Calculated properties

formula & symmetry & functional & density of states within about 0.2 eV of the Fermi energy [states/eV per atom] \\
\hline
trigonal TiSi₃NbC₅ & P3m1 & GAM & 0.302 \\